First-principles data

[r2SCAN meta-GGA] SrP in P-6m2: frequency of the lowest Γ-point optical mode (negative values denote imaginary frequencies) = 114.8 cm⁻¹, Tr(κ_L)/3 at 300 K = 4.770 W/(m K), κ_L (⊥ c, 300 K) = 5.001 W/(m K), c-axis component of the lattice thermal conductivity tensor at 300 K = 4.308 W/(m K), isotopically pure lattice thermal conductivity κ_pure at 300 K, averaged over x, y and z = 4.793 W/(m K)
[r²SCAN+D3(BJ)] SnF3 in C2/m: frequency of the lowest Γ-point optical mode (negative values denote imaginary frequencies) = 39.13 cm⁻¹
[DFT (PBEsol)] V4C3 in Cmmm: frequency of the lowest Γ-point optical mode (negative values denote imaginary frequencies) = 231.4 cm⁻¹, λ = 0.437, electronic mean free path at T = 300 K = 4.634 nm
[HSE06 hybrid DFT] Pb6CdSTe6 in R3m, (0001) plane strained biaxially by +1.5%, remaining dimensions unchanged: frequency of the lowest Γ-point optical mode (negative values denote imaginary frequencies) = -36.47 cm⁻¹
[PET-OMAD-S (machine-learned potential)] A15 Cr3Ge, biaxially strained by -1% in the (001) plane: frequency of the lowest Γ-point optical mode (negative values denote imaginary frequencies) = 159.0 cm⁻¹
[DFT (PBEsol)] La3Bi2Se in Immm, with the lattice vectors of La3Bi2Te: frequency of the lowest Γ-point optical mode (negative values denote imaginary frequencies) = 50.47 cm⁻¹
[r2SCAN meta-GGA] MgBeSi2As4 in I-4: frequency of the lowest Γ-point optical mode (negative values denote imaginary frequencies) = 99.50 cm⁻¹
[r²SCAN+D4] BaP2O6 in P-31m, with the lattice vectors of RaP2O6: frequency of the lowest Γ-point optical mode (negative values denote imaginary frequencies) = 90.42 cm⁻¹, average ε_∞ = 3.070, zero-frequency electronic refractive index (directional average) = 1.752, linear birefringence (e-ray index minus o-ray index) = 0.017; vs lab value: unstrained BaP2O6 (amorphous): refractive index = 1.5899 (at 546.1 nm)
[r2SCAN meta-GGA] Pb2SnS2Te in P-3m1, under 6 GPa: frequency of the lowest Γ-point optical mode (negative values denote imaginary frequencies) = 45.28 cm⁻¹
[DFT (PBEsol)] NaNCO in R-3, with the lattice vectors of AgNCO: frequency of the lowest Γ-point optical mode (negative values denote imaginary frequencies) = 55.11 cm⁻¹, average ε_∞ = 2.162, zero-frequency electronic refractive index (directional average) = 1.470, linear birefringence (e-ray index minus o-ray index) = 0.286
[DFT (PBEsol)] β-Ge3N4: frequency of the lowest Γ-point optical mode (negative values denote imaginary frequencies) = 105.8 cm⁻¹
[PET-OMAD-S (machine-learned potential)] Mo6PtRh in Pm-3: frequency of the lowest Γ-point optical mode (negative values denote imaginary frequencies) = 95.41 cm⁻¹
[r2SCAN meta-GGA] RbLiGa2S4 in I-4: frequency of the lowest Γ-point optical mode (negative values denote imaginary frequencies) = 63.69 cm⁻¹, average ε_∞ = 4.461, zero-frequency electronic refractive index (directional average) = 2.112, linear birefringence (e-ray index minus o-ray index) = -0.061
[PET-OMat-S (machine-learned potential)] ZrAsP in P4/nmm: frequency of the lowest Γ-point optical mode (negative values denote imaginary frequencies) = 76.24 cm⁻¹
[HSE06 hybrid DFT] AgTeF6 in Fm-3m, biaxially strained by +2.4% in the (111) plane: frequency of the lowest Γ-point optical mode (negative values denote imaginary frequencies) = 36.52 cm⁻¹
[SevenNet-l3i5 (machine-learned potential)] Sr4Sb2O in I4mm: frequency of the lowest Γ-point optical mode (negative values denote imaginary frequencies) = 56.91 cm⁻¹
[r2SCAN meta-GGA] ZrNi5 in Cmmm, uniaxially strained by +1.6% along [010], zero transverse strain: frequency of the lowest Γ-point optical mode (negative values denote imaginary frequencies) = 132.0 cm⁻¹
[SG4] CaMg2Se3 in Immm: frequency of the lowest Γ-point optical mode (negative values denote imaginary frequencies) = 90.16 cm⁻¹, average ε_∞ = 6.581, zero-frequency electronic refractive index (directional average) = 2.565
[PET-OMAD-S (machine-learned potential)] SrLaAu2P2 in P-3m1, uniaxially strained by -3.6% along [11-20], zero transverse strain: frequency of the lowest Γ-point optical mode (negative values denote imaginary frequencies) = 68.36 cm⁻¹
[DFT (PBEsol)] Pb2Fe2OS2F2 in I4/mmm: frequency of the lowest Γ-point optical mode (negative values denote imaginary frequencies) = 40.73 cm⁻¹
[vdW-DF-cx] TiPd2O6 in P-31m: frequency of the lowest Γ-point optical mode (negative values denote imaginary frequencies) = 186.1 cm⁻¹
[HSE06 hybrid DFT] RbBeAs in P-6m2: frequency of the lowest Γ-point optical mode (negative values denote imaginary frequencies) = 80.82 cm⁻¹
[PET-OMat-S (machine-learned potential)] V2TaSn in Cmcm, biaxially strained by -0.75% in the (001) plane: frequency of the lowest Γ-point optical mode (negative values denote imaginary frequencies) = 86.79 cm⁻¹
[SevenNet-l3i5 (machine-learned potential)] Rb2LiZrOF5 in I4mm: frequency of the lowest Γ-point optical mode (negative values denote imaginary frequencies) = 60.17 cm⁻¹
[DFT (PBEsol)] Cd5HgSe4Te2 in P3m1, +1.5% [11-20] uniaxial strain: frequency of the lowest Γ-point optical mode (negative values denote imaginary frequencies) = 17.24 cm⁻¹
[HSE06 hybrid DFT] HgO2 in Pa-3, under 10 GPa: frequency of the lowest Γ-point optical mode (negative values denote imaginary frequencies) = 37.81 cm⁻¹
[DFT (PBEsol)] TiIrRhIn in I-4m2, +0.5% biaxial strain in the (001) plane: frequency of the lowest Γ-point optical mode (negative values denote imaginary frequencies) = 137.8 cm⁻¹
[DFT (PBEsol)] SrO3 in Aea2, shear strain of +4.5% between the [100] and [010] directions: frequency of the lowest Γ-point optical mode (negative values denote imaginary frequencies) = 58.06 cm⁻¹, average ε_∞ = 3.107, zero-frequency electronic refractive index (directional average) = 1.763
[DFT-LDA] TiRh2In in Fm-3m, on the lattice of MgRh2In: frequency of the lowest Γ-point optical mode (negative values denote imaginary frequencies) = 143.9 cm⁻¹
[SOGGA] YInTe2 in R-3m: frequency of the lowest Γ-point optical mode (negative values denote imaginary frequencies) = 62.79 cm⁻¹
[DFT (PBEsol)] Na2TiF6 in P-62m, on the lattice of Na2ZrF6 (remark: doubtful: two programs disagree under PBEsol): frequency of the lowest Γ-point optical mode (negative values denote imaginary frequencies) = -148.7 cm⁻¹
[HSE06 hybrid DFT] NiCu3Al4 in P4/mmm: frequency of the lowest Γ-point optical mode (negative values denote imaginary frequencies) = 93.62 cm⁻¹